Computed values

YLuLi2Te4 (P-3m1) by r²SCAN with spin-orbit coupling -> VB-edge spin splitting Δv from r2SCAN 0.000 meV, Rashba spin-orbit coupling strength at the top of the valence band in r2SCAN 0.00 eV Å, conduction-band-edge spin splitting calculated with r²SCAN 0.000 meV, Rashba coupling strength αR at the bottom of the conduction band in r2SCAN 0.00 eV Å, r2SCAN VBM valley splitting 0.000 meV